Computed values

| Formula | Symmetry | Theory | Depth of the self-trapped hole's level [eV] | Hole self-trapping energy [eV] |
|---|---|---|---|---|
| AlZnON | No. 26 | r2SCAN | 0.70 | 0.11 |
| W2CuTbO8 | No. 2 | r2SCAN | 1.04 | 0.46 |
| scheelite-type MoBaO4 | - | r2SCAN | 2.06 | 0.667 |
| Ga6Ba2O11 | No. 58 | r2SCAN | 2.19 | 0.99 |
| Ta4InBi3O16 | No. 1 | r2SCAN | 1.35 | 0.532 |
| SrTa2Sb2O9 | Fmm2 | r2SCAN | 1.82 | 0.71 |
| Mo2Sr5N7 | No. 2 | r2SCAN+rVV10 | 0.76 | 0.334 |
| thortveitite-type In2Si2O7 | - | r2SCAN+rVV10 | 2.26 | 0.896 |
| TeO2 | No. 19 | r2SCAN+rVV10 | 1.06 | 0.35 |
| Ca4Sb2Te | No. 227 | r2SCAN+rVV10 | 0.55 | 0.18 |
| Bi2Ba2O5 | No. 11 | r2SCAN | 1.94 | 0.46 |
| 6H hexagonal perovskite MgRbCl3 | - | r2SCAN+rVV10 | 2.80 | 0.89 |